Simulation summary

r2SCAN with broken-symmetry determinants gives OV⁰ in 3C-SiC with back C at (+2, +2, −2)% strain an energy of the S = 0 state relative to the S = 1 state of 0.10 eV.

r2SCAN with broken-symmetry determinants predicts that OV⁰ in 3C-SiC with side C+C+C at (−1.2, −1.2, −1.2)% strain has an energy of the S = 0 state relative to the S = 1 state of 0.18 eV.